DFT results

Task: estimate the r2SCAN meta-GGA result for Ni5 Sn5 Ta4 [#82].
Answer: lattice parameter a 9.343 Å and cell parameter along the c axis 5.940 Å